Computed values

crystal, symmetry, case, theory, remark, result
SrRhHgGa2, P4/mmm, -, r²SCAN, -, calculated energy band gap 0.0 eV
FeRhPdMn, I-4m2, pressure: 3 GPa, PBEsol, -, cell parameter a 3.838 angstrom; lattice parameter c 7.046 angstrom; ρ_calc 10.24 g/cm3; ⟨dNN⟩ 2.605 angstrom; minimum distance from Pd to its nearest neighbors 2.605 angstrom; longest Pd bond length in the first coordination shell 2.714 angstrom
In5SbAs4, I4/mmm, -, LDA, -, electronic DOS in a window of about ±0.2 eV centered on the Fermi energy 0.572 states/eV per atom
C18H12ClN3O3, P-1, -, SevenNet-0+D3(BJ) (machine-learned potential), without LO-TO splitting, highest Γ-point phonon frequency 3371 1/cm
Y3AgPd2Si2Ge, Amm2, +3% uniaxial strain along [100], LDA, -, calculated energy band gap 0.0 eV
Nb2CoAl3, R-3m, -, N12, -, V/N 14 Å³ per atom
Ag2ZnSiSSe3, Cm, -, PBEsol, -, calculated direct band gap 0.515 eV
In3BN2Sb2, Pm, -, MACE-MPA-0 (machine-learned potential), doubtful: it includes the strain energy of another functional's geometry, enthalpy of formation 0.0 eV/atom